| compound | case | method | remark | result |
|---|---|---|---|---|
| amorphous InGaZnO4 | O atom (bonded to 2 In and 1 Zn; 3.65 Å from the defect) at an O vacancy (charge +2; the missing O was bonded to 2 In and 1 Zn; nearest metals Zn at 2.1 Å, In at 2.2 Å, In at 2.4 Å, Ga at 3.1 Å and Ga at 3.4 Å) | LAK on r²SCAN geometries | such values missed their lab check; a learned potential made the glass | quadrupole coupling C_Q of ¹⁷O 3.69 MHz |
| amorphous SiO2 with 4.1 OH per 100 Å² of surface | reaction O-H* + Ru(acac)2(CO)2 → O-Ru(acac)(CO)2* + Hacac (Ru(acac)2(CO)2 = bis(acetylacetonato)dicarbonylruthenium) at a full inhibitor layer of bis(dimethylamino)dimethylsilane (bound by SiMe2(NMe2)2 + H* → SiC4H12N* + C2H7N; 2.1 per nm²), less one molecule per cell,, surface cell area 1.45 nm² | rev-vdW-DF2//r²SCAN+rVV10 | not checked against measurements; one patch of a glass that a learned potential made; the reference layer relaxed to a lower form; the slab has a lower form | transition-state energy (relative to the separated reactants) 0.93 eV; activation barrier (from the adsorbed state) 1.88 eV; shift of the transition-state energy by the inhibitor (inhibited less uninhibited surface, each at its best site) 1.06 eV; reaction energy (from the separated reactants to the adsorbed products) 0.22 eV; reaction energy (from the separated reactants to the separated products) 1.02 eV |